At the DD-RSH-CAM level, the Sn_Sb defect in ordered AlSb0.125As0.875 (F-43m, no. 216) (alloy with an ordered atomic arrangement) (remark: a lower state may be missing; this method missed its lab check on levels) shows a free-to-bound emission linewidth at 300 K (electron capture in charge state 0) of 0.32 eV.
According to HSE06, the Re_Ti defect in rutile (TiO2) has a full width at half maximum of the emission band at 300 K for hole capture at charge +2 of 0.70 eV.
According to DD-RSH-CAM, the Ag_Al defect in ordered In0.75Al0.25As (P-43m, no. 215) (alloy with an ordered atomic arrangement) has a free-to-bound emission linewidth at 300 K (electron capture in charge state -1) of 0.21 eV.
According to DD-RSH-CAM, the Co_B defect in Al7BN8 (Cm, no. 8) (alloy with an ordered atomic arrangement) (remark: this method missed its lab check on levels) has a free-to-bound emission linewidth at 300 K (electron capture in charge state 0) of 0.65 eV.
According to DD-RSH-CAM, the Mn_i defect in ordered Mg0.5Zn0.5Se (P-4m2, no. 115) (alloy with an ordered atomic arrangement) (remark: a lower state may be missing; this method missed its lab check on levels) has a full width at half maximum of the emission band at 300 K for hole capture at charge +1 of 0.57 eV.
According to DD-RSH-CAM, the Sb_Te defect in ordered Mg0.75Cd0.25Te (P-43m, no. 215) (alloy with an ordered atomic arrangement) (remark: this method missed its lab check on levels) has a free-to-bound emission linewidth at 300 K (electron capture in charge state 0) of 0.37 eV.
According to DD-RSH-CAM, Bi on Ba's site in rhombohedral BaTiO3 (R3m) has a full width at half maximum of the emission band at 300 K for hole capture at charge 0 of 0.73 eV.
According to HSE06, the K_In defect in ordered In0.25Al0.75As (P-43m, no. 215) (alloy with an ordered atomic arrangement) has a free-to-bound emission linewidth at 300 K (electron capture in charge state -1) of 0.24 eV.